We ran r2SCAN+rVV10, against HSE06's band edges on Sb on Te's site in CdBeTe2 (space group I-42d) and found that its defect's acceptor level, above the valence-band top is 0.60 eV, its defect's deepest level, from the nearer band edge is 0.60 eV, its peak energy of the acceptor's emission is 1.90 eV and its defect's classical barrier to capture is 3.78 eV.

When the MgRhSn2(041) surface (space group #63) is calculated with r²SCAN, the surface energy is 0.82 J/m².

We ran r²SCAN on the Ti3Cu4Sn4(111) surface (space group #111) (remark: may be polar) and found that its surface energy is 1.41 J/m².

When Ca8HgGe15O40 (space group #8) is calculated with HSEsol, the volume is 10.8 Å³ per atom.